First-principles data

clean tungsten (110) surface, AlCl3 adsorbed on a full inhibitor layer of butanethiol (bound by BuSH → C4H9* + S* + ½ H2; 2.7 per nm²), 1.48 nm² cell, gas at 10 Pa / transition-state theory on rev-vdW-DF2//r2SCAN+rVV10 (remark: not checked against measurements; the inhibitors move aside, over an unknown barrier; with estimated vibrations) / log10 of the equilibrium fractional coverage by the intact molecule, ignoring reactions (250 °C) 0.0
O-terminated TiN(111) with 1 ML O on the sites of the next N layer and H on 1/3 of the O atoms, TiCl4 adsorbed, 0.93 nm² cell, gas at 10 Pa / transition-state theory on rev-vdW-DF2//r2SCAN+rVV10 (remark: not checked against measurements) / log10 of the equilibrium fractional coverage by the intact molecule, ignoring reactions (250 °C) -6.9
a-Al2O3 with an OH site density of 7.2 sites/nm², tricarbonyl(trimethylenemethane)ruthenium adsorbed on a full inhibitor layer of butylphosphonic acid (bound by BuPO3H2 + OH* → PC4H10O3* + H2O; 5.4 per nm²), 1.11 nm² cell, gas at 10 Pa / transition-state theory on rev-vdW-DF2//r2SCAN+rVV10 (remark: not checked against measurements; one patch of a glass that a learned potential made; the reference layer relaxed to a lower form; the slab has a lower form; with estimated vibrations) / log10 of the equilibrium fractional coverage by the intact molecule, ignoring reactions (250 °C) -9.7
methylated amorphous SiO2 with 2.8 Si-CH3/nm² and 1.4 OH/nm² (model of SiOCH), thiophene adsorbed, 1.45 nm² cell, gas at 10 Pa / transition-state theory on HSE06-D3(BJ)//r2SCAN+rVV10 (remark: not checked against measurements; one patch of a glass that a learned potential made; the slab may have a lower form) / log10 of the equilibrium fractional coverage by the intact molecule, ignoring reactions (250 °C) -5.9
amorphous HfO2 with 6.7 OH per nm², pentanenitrile adsorbed, 1.19 nm² cell, gas at 10 Pa / transition-state theory on ωB97M-V//r2SCAN+rVV10 (remark: not checked against measurements; one patch of a glass that a learned potential made) / log10 of the equilibrium fractional coverage by the intact molecule, ignoring reactions (250 °C) -2.6
amorphous Si3N4 with 4.3 NH2 and 4.3 NH per nm², MoO2Br2 adsorbed on a full inhibitor layer of acetic acid (bound by AcOH + NH2* → C2H3O2* + NH3; 4.3 per nm²), less one molecule per cell,, 1.16 nm² cell, gas at 10 Pa / transition-state theory on rev-vdW-DF2//r2SCAN+rVV10 (remark: not checked against measurements; one patch of a glass that a learned potential made; the slab has a lower form; with estimated vibrations) / log10 of the equilibrium fractional coverage by the intact molecule, ignoring reactions (400 °C) -5.8
clean ruthenium (0001) surface, tetraisopropoxohafnium adsorbed on a full inhibitor layer of butanethiol (bound by BuSH → C4H9S* + ½ H2; 5.7 per nm²), 1.57 nm² cell, gas at 10 Pa / transition-state theory on rev-vdW-DF2//r2SCAN+rVV10 (remark: not checked against measurements; with estimated vibrations) / log10 of the equilibrium fractional coverage by the intact molecule, ignoring reactions (250 °C) -10.0
hydroxylated (-111) surface of monoclinic ZrO2, with 4.5 bridging OH groups per nm², (ethylcyclopentadienyl)(pyrrolyl)ruthenium adsorbed, 1.33 nm² cell, gas at 10 Pa / transition-state theory on optB88-vdW//r2SCAN+rVV10 (remark: not checked against measurements) / log10 of the equilibrium fractional coverage by the intact molecule, ignoring reactions (250 °C) -0.1